At the r2SCAN+U level, Ba₄Mn₃Th(PO₄)₈ (C2/m) shows a K0 of 63 GPa.
At the the study of a molecule's splitting in DFT (r2SCAN, on a path from the gas that only a learned potential relaxed) level, the (01-18) surface of La2Y2NiBi3S (R3m) (remark: on the Ni side of (01−18)) shows a dissociative adsorption barrier of gas-phase H₂ (r2SCAN) of 0 eV.
According to the study of a defect (r2SCAN, against HSE06's band edges), an O-site vacancy in geikielite (magnesium titanate) (R3̄) has an O vacancy formation energy under O-poor conditions with the Fermi level at mid-gap of -0.65 eV.
According to an estimate of Ce³⁺'s light (r2SCAN+U ΔSCF and a learned potential's force constants, scaled to measurement), Rb3GdMgHfO6 (C2) has a predicted energy of the 5d–4f luminescence of Ce³⁺ of 1.75 eV.
According to HSE, Bi₁₃O₂₀ (P23) has a ΔEf of -1.1 eV/atom.
At the r²SCAN level, Co5Pt4 (C2/m) shows a density of 15.11 g cm⁻³, an E_coh of 5.22 eV/atom and an electronic density of states at the Fermi level N(EF) of 0.742 per eV per atom.
At the r2SCAN+rVV10, against HSE06's band edges level, C on N's site in Cs2(N3)I (P4/mbm) shows a donor level below the CBM of 4.81 eV, an acceptor transition level relative to the valence band maximum of 2.10 eV, a deepest defect energy level (above the VBM or below the CBM, whichever is closer) of 2.10 eV, an E_peak of the acceptor emission of 2.52 eV and a classical barrier for nonradiative carrier capture of 2.38 eV.
According to r2SCAN+U, orthorhombic lithium titanyl phosphate has a total magnetic moment per atom of 0.0 μB/atom.
At the r2SCAN+U level, AuWSbO6 (C2221) shows a shear modulus G of 39 GPa and a Young's modulus of 107 GPa.
According to r2SCAN+rVV10, Ra₂Ba₂O(O₂)₃ (P4/nmm) has a shear modulus G of 38 GPa and a Young's modulus of 97 GPa.
At the r²SCAN level, CaHg2O2 (C2/m) shows a Wulff-averaged surface energy of 0.43 J/m^2, a Wulff area ratio A_{hkl}/A_total for the dominant form of 73 %, a particle flatness (Wulff model) of 1.08, an elongation of the equilibrium crystal shape of 3.08, a Wulff crystal sphericity of 0.70 and a formation energy ΔEf for a 5 nm crystallite of -1.428 eV/atom.
At the HSE level, ordered inverse spinel zinc orthostannate (P4₁22) shows a computed smallest direct gap of 3.30 eV and a computed band gap in the presence of spin-orbit coupling of 3.30 eV.
At the HSE level, LaBiSc₂O₆ (Pmc2₁) shows a ΔEf of -3.0 eV/atom.
At the r2SCAN+U level, Mg₇Co₂O₉ (Cmmm) shows a ΔEf of -2.6 eV/atom.
At the HSE06+D3 level, SrAgCuSiSe4 (I-4) shows a computed smallest direct gap of 1.77 eV, a computed band gap in the presence of spin-orbit coupling of 1.39 eV, a density of 5.54 g cm⁻³ and an energy relative to competing phases of 4 meV atom⁻¹.
According to r2SCAN with independent particles and HSE06's gap, where absorption reaches 1 per μm, strontium zinc oxide (Pnma) (gap: HSE06, wavelength: 589, thickness: 500) has an E(α = 1 μm⁻¹) of 3.89 eV.
At the r²SCAN level, Mn₂Co₂Ni₂SnGe (P4̄m2) shows a computed Eg of 0.0 eV.
According to BEEF-vdW, NbAu₂ (P6/mmm) has a ΔEf of -0.1 eV/atom.
At the HSE level, RbBa₂Ca₂H₉ (R3̄m) shows a computed smallest direct gap of 4.26 eV.
According to r2SCAN+U, Ba₁₆CrV₇F₄₈ (P1̄) has a density of 4.73 g cm⁻³ and an energy relative to competing phases of 44 meV atom⁻¹.
According to r2SCAN+rVV10, MnIn₁₅Te₇Se₁₆I (Cm) (remark: the magnetic order is undecided) has a total magnetic moment per atom of 0.1 μB/atom.
At the r²SCAN level, NaLiPt₄Al₈ (R3̄m) shows a ΔEf of -0.8 eV/atom.
At the r²SCAN level, Ti3C2N (P-3m1) shows a ΔEf of -1.3 eV/atom.
Measurements on BeAl2O4 (chrysoberyl) find a shear modulus of 160 GPa (single crystal, 298 K, isotropic aggregate value). Measurements on BeAl2O4 (alexandrite, Pnma) find a Young's modulus of 451 GPa. At the DFT-LDA level, beryllium aluminate (Fd3̄m) shows a shear modulus G of 166 GPa and a Young's modulus of 402 GPa.
At the r2SCAN+U level, NaGd₁₅Ti₁₅PO₄₈ (P1) shows a total magnetic moment per atom of 1.1 μB/atom.
According to r²SCAN, the (110) NdOsB₄ surface (Pbam) has a surface energy σ of 2.5 J/m^2.
According to r2SCAN0, CsAg₇Bi₈F₃₂ (Imm2) has a total magnetic moment per atom of 0.0 μB/atom.
At the r²SCAN level, the (111) Co₅SiB₂ surface (I4/mcm) shows a surface energy σ of 2.5 J/m^2.
According to r²SCAN, Mg₆ScZr₅N₁₂ (I4̄m2) has a total magnetic moment per atom of 0.0 μB/atom.
At the the study of a defect (r2SCAN, against HSE06's band edges) level, the H interstitial in TaIrGe (F4̄3m) shows a ΔEf of the defect at midgap under optimal growth conditions for its formation of 1.56 eV.
According to r2SCAN+U, a neutral O-site vacancy in CoSc₂HfO₆ (Ibca) has a change in total supercell magnetisation on introducing a vacancy of 0.00 μB.
At the r²SCAN level, the (001) surface of Cs4Ba4Ni11Cu5SiAs15 (P1) (slab: large) shows an adsorption energy E_ads of H at the r2SCAN level of -0.26 eV.